We ran DFT-PBEsol on SD-Li2PNO2 ((010) biaxial strain, ε = +2%) and found that its mean atomic volume is 9.8 Å^3/atom. When trigonal In2GaSb3 (P-3m1, No. 164) is calculated with MACE-MPA-0 (machine-learned potential), the elastic modulus C44 is 32.63 GPa. When tetragonal Ba2SnTiO6 (P4/mmm, No. 123) (under an applied pressure of 16 GPa) is calculated with rigid-ion Morse (force field), the mean atomic volume is 12.4 Å^3/atom. When tetragonal TiRuO4 (P-42_1m, No. 113) (uniaxial strain ε = -0.5% along [001]) is calculated with DFT-PBE, the lowest q = 0 optical phonon frequency ν_opt (minus sign if imaginary) is 102.7 1/cm.